DFT results

According to r²SCAN, Co₄Mn₁₉S₁₄ in Amm2 has a magnetic moment of 0.6 Bohr magnetons per atom. At the r²SCAN+rVV10 level, MgHg2CdSe4 in I-42m shows a magnetic moment of 0.0 Bohr magnetons per atom. According to r²SCANh, Sr3Bi2O6 in R3c has a magnetic moment of 0.0 Bohr magnetons per atom. At the r²SCAN level, Sr₂PtAs₂ in Immm shows a magnetic moment of 0.0 Bohr magnetons per atom.